Computed values

compound & symmetry & method & result & experiment \\
\hline
SbSI & Pmmn & r2SCAN+D4 & density 4.63 g/cm³ & SbSI (phase not stated): density 5250 kg/m³ (273 K) \\
Na3TiOF5 & P21 & r2SCAN meta-GGA & calculated lowest direct bandgap 4.64 eV & - \\
Li6AcSb3 & R-3m & r2SCAN+D4 & cell volume per atom 21.5 Å3/atom & - \\
YMg$_{2}$Ni$_{9}$ & R$\bar{3}$m & r2SCAN meta-GGA & modulus of rigidity (G) 72 GPa; elastic modulus (E) 186 GPa & - \\
Ca$_{2}$LuVO$_{6}$ & P2$_{1}$/c & r2SCAN meta-GGA & formation enthalpy -3.21 eV/atom & - \\
K$_{3}$NbS$_{4}$ & I$\bar{4}$3m & HSE06 hybrid DFT & calculated lowest direct bandgap 3.12 eV & - \\
Sr2HgSn & Fm-3m & mBJ & calculated TB-mBJ bandgap 0.41 eV & - \\
tetragonal cesium pertechnetate & - & r2SCANh & magnetic moment per atom 0.00 Bohr magnetons per atom & - \\
Y2HfWO8 & I-4 & r2SCAN meta-GGA & density 7.45 g/cm³; cohesive energy per atom 7.18 eV/atom & - \\
BiCuSBr$_{2}$ & Cmcm & r2SCAN+rVV10 & formation enthalpy -0.53 eV/atom & - \\
V$_{3}$Mo$_{2}$B$_{6}$ & Cmmm & r2SCAN meta-GGA & cell volume per atom 9.2 Å3/atom & - \\
Cu$_{2}$FeTiS$_{4}$ & P$\bar{4}$m2 & HSE06 hybrid DFT & formation enthalpy -0.79 eV/atom & - \\
K$_{2}$PtBr$_{6}$ (potassium hexabromoplatinate) & I4/m & r2SCAN+rVV10 & density 4.71 g/cm³; E$_{hull}$ (compound itself excluded from the hull) -93 meV per atom; cohesive energy per atom 3.02 eV/atom & K2PtBr6 (Fm-3m): density 4.66 g/cm³ (297 K) \\
Be$_{3}$H$_{4}$Cl$_{2}$ & C2 & HSE06 hybrid DFT & magnetic moment per atom 0.00 Bohr magnetons per atom & - \\
GeBr$_{2}$ (germanium dibromide) & P$\bar{3}$m1 & r2SCAN+rVV10 & formation enthalpy -0.55 eV/atom & - \\
TlCl2 & I41/a & rev-vdW-DF2 & magnetic moment per atom 0.00 Bohr magnetons per atom & - \\
Si$_{2}$O$_{3}$ClF & Pmn2$_{1}$ & HSE06 hybrid DFT & calculated lowest direct bandgap 7.53 eV & - \\
Sc$_{5}$Ge$_{3}$ & P6$_{3}$/mcm & GGA-PBE & formation enthalpy -0.85 eV/atom & - \\
NO3Cl & P212121 & r2SCAN+D4 & calculated lowest direct bandgap 3.52 eV & - \\
CsP$_{2}$O$_{4}$N & Pmn2$_{1}$ & HSE06 hybrid DFT & calculated energy band gap 6.37 eV & - \\
Ta4CoSi & I422 & r2SCAN meta-GGA & cell volume per atom 15.7 Å3/atom & - \\
FeRuAl2 & I4/mmm & r2SCAN meta-GGA & modulus of rigidity (G) 88 GPa; elastic modulus (E) 226 GPa & - \\
Ni3AsO6 & P2/m & r2SCAN+U & density 5.45 g/cm³ & - \\
TlBiFe$_{2}$O$_{5}$ & P4/mmm & r2SCAN+rVV10 & density 8.57 g/cm³; cohesive energy per atom 4.63 eV/atom & - \\